Calculated properties

When the NiSi2(111) [Fm-3m]/TiS2(0001) [P-3m1] interface is calculated with r2SCAN+rVV10 with HSE06 band edges (remark: this method failed a lab check: a barrier's change between two metals on one substrate), the Schottky barrier height for electrons is 0.217 eV and the Schottky barrier height for holes is 0.397 eV. When I4/mmm TiAl3(101) on Pnma GeS(100) is calculated with r2SCAN+rVV10 with HSE06 band edges (remark: this method failed a lab check: a barrier's change between two metals on one substrate), the Schottky barrier height for electrons is 0.859 eV and the Schottky barrier height for holes is 0.829 eV. We ran r2SCAN+rVV10 with HSE06 band edges on the TiN(100) [Fm-3m]/RuSb2(101) [Pnnm] interface (remark: this method failed a lab check: a barrier's change between two metals on one substrate) and found that its Schottky barrier height for electrons is 0.367 eV and its Schottky barrier height for holes is 0.155 eV. We ran r2SCAN+rVV10 with HSE06 band edges on the NbGa3(112) [I4/mmm]/AlInN2(010) [Pmc2_1] [wurtzite (10-10)] interface (remark: this method failed a lab check: a barrier's change between two metals on one substrate) and found that its Schottky barrier height for electrons is 0.248 eV and its Schottky barrier height for holes is 2.27 eV. When a film of FeGe on Si(111) is calculated with r2SCAN with HSE06 band edges, the Schottky barrier height for electrons is 0.457 eV and the Schottky barrier height for holes is 0.662 eV. We ran r2SCAN+rVV10 with HSE06 band edges on the WB2(0001) [P6_3/mmc]/CuAlSe2(110) [I-42d] interface (remark: this method failed a lab check: a barrier's change between two metals on one substrate) and found that its Schottky barrier height for electrons is 0.499 eV and its Schottky barrier height for holes is 1.81 eV. We ran r2SCAN+rVV10 with HSE06 band edges on Fm-3m Cu(110) on F-43m BeSe(110) (remark: this method failed a lab check: a barrier's change between two metals on one substrate) and found that its Schottky barrier height for electrons is 1.55 eV and its Schottky barrier height for holes is 1.78 eV. When the Ag(111) [Fm-3m]/HfS2(0001) [P-3m1] interface is calculated with r2SCAN+rVV10 with HSE06 band edges (remark: this method failed a lab check: a barrier's change between two metals on one substrate), the Schottky barrier height for electrons is 0.223 eV and the Schottky barrier height for holes is 1.62 eV. We ran r2SCAN with HSE06 band edges on Lu on AlSb(110) (remark: this method failed a lab check: a barrier's change between two contacts on one III–V crystal; this method failed a lab check: a barrier's change between two nitrides or other such compounds on Si or Ge) and found that its Schottky barrier height for electrons is 0.667 eV and its Schottky barrier height for holes is 0.904 eV. We ran r2SCAN+rVV10 with HSE06 band edges on the In(110) [I4/mmm]/CaTe(100) [Fm-3m] interface (remark: this method failed a lab check: a barrier's change between two metals on one substrate) and found that its Schottky barrier height for electrons is 0.958 eV and its Schottky barrier height for holes is 1.07 eV. We ran r2SCAN+rVV10 with HSE06 band edges on the Mo3Te4(10-11) [R-3]/NdNbO4(110) [C2/c] interface (remark: this method failed a lab check: a barrier's change between two metals on one substrate; 4f levels left out) and found that its Schottky barrier height for electrons is 3.29 eV and its Schottky barrier height for holes is 1.89 eV. We ran r2SCAN with HSE06 band edges on a film of TiGe2 on SiGe(100) and found that its Schottky barrier height for electrons is 0.746 eV and its Schottky barrier height for holes is 0.288 eV. When monolayer ZrS2 on graphite is calculated with r2SCAN+rVV10 with HSE06 band edges (remark: this method failed a lab check: a barrier's change between two contacts, against spectra), the Schottky barrier height for electrons is 0.253 eV and the Schottky barrier height for holes is 1.73 eV. When a film of Ca5Ge3 on SiGe(110) is calculated with r2SCAN with HSE06 band edges, the Schottky barrier height for electrons is 0.837 eV and the Schottky barrier height for holes is 0.197 eV. We ran r2SCAN+rVV10 with HSE06 band edges on the Sb(0001) [R-3m]/Bi2O2Se(103) [I4/mmm] interface (remark: this method failed a lab check: a barrier's change between two metals on one substrate) and found that its Schottky barrier height for electrons is -0.162 eV and its Schottky barrier height for holes is 1.11 eV. We ran r2SCAN+rVV10 with HSE06 band edges on the Ir(110) [Fm-3m]/Dy2O3(110) [Ia-3] interface (remark: this method failed a lab check: a barrier's change between two metals on one substrate; 4f levels left out) and found that its Schottky barrier height for electrons is 2.08 eV and its Schottky barrier height for holes is 3.41 eV. We ran r2SCAN with HSE06 band edges on a film of Pt on GaSb(110) (remark: this method failed a lab check: a barrier's change between two contacts on one III–V crystal; this method failed a lab check: a barrier's change between two nitrides or other such compounds on Si or Ge) and found that its Schottky barrier height for electrons is 0.409 eV and its Schottky barrier height for holes is 0.128 eV. When the Ti(10-10) [P6_3/mmc]/BaTe2(100) [I4/mcm] interface is calculated with r2SCAN+rVV10 with HSE06 band edges (remark: this method failed a lab check: a barrier's change between two metals on one substrate), the Schottky barrier height for electrons is 0.648 eV and the Schottky barrier height for holes is 0.431 eV. When the Y3Ge4(001) [Cmcm]/InGaP2(100) [P-4m2] [zincblende (110)] interface is calculated with r2SCAN+rVV10 with HSE06 band edges (remark: this method failed a lab check: a barrier's change between two metals on one substrate), the Schottky barrier height for electrons is 1.11 eV and the Schottky barrier height for holes is 0.672 eV. We ran r2SCAN+rVV10 with HSE06 band edges on P63/mmc Ta2AlC(0001) on F-43m InSb(111)A (remark: this method failed a lab check: a barrier's change between two metals on one substrate) and found that its Schottky barrier height for electrons is -0.0505 eV and its Schottky barrier height for holes is 0.139 eV. We ran r2SCAN+rVV10 with HSE06 band edges on the Fe(110) [Im-3m]/InSbS3(001) [Pnma] interface (remark: this method failed a lab check: a barrier's change between two metals on one substrate) and found that its Schottky barrier height for electrons is 0.208 eV and its Schottky barrier height for holes is 1.94 eV. When monolayer InSe on IrO2(110) is calculated with r2SCAN+rVV10 with HSE06 band edges (remark: this method failed a lab check: a barrier's change between two contacts, against spectra), the Schottky barrier height for electrons is 0.921 eV and the Schottky barrier height for holes is 1.49 eV. We ran r2SCAN+rVV10 with HSE06 band edges on the Ta(110) [Im-3m]/AgScO2(11-20) [R-3m] interface, lattice match 4 (remark: this method failed a lab check: a barrier's change between two metals on one substrate) and found that its Schottky barrier height for electrons is 0.960 eV and its Schottky barrier height for holes is 2.56 eV. We ran r2SCAN+rVV10 with HSE06 band edges on P42/mnm IrO2(110) on I4/mmm SnF4(001) (remark: this method failed a lab check: a barrier's change between two metals on one substrate) and found that its Schottky barrier height for electrons is 0.246 eV and its Schottky barrier height for holes is 5.30 eV.